At the r²SCAN+D3(BJ) level, ZrSnSe3Te (Cc, No. 9) (remark: doubtful: it includes the strain energy of another functional's geometry) shows a ΔH_mix relative to Zr2Se3Te (Cc) and Sn2Se3Te (Cc) of 29.01 meV/atom.